We ran r²SCAN on In4NAs2P (space group #160) and found that its lowest q = 0 optical phonon frequency ν_opt (minus sign if imaginary) is 35.17 cm-1.
When ordered Si0.1Ge0.9 (space group #8) is calculated with MACE-MPA-0 (machine-learned potential) (remark: without LO-TO splitting), the highest-frequency Γ mode without LO–TO splitting is 345 cm-1.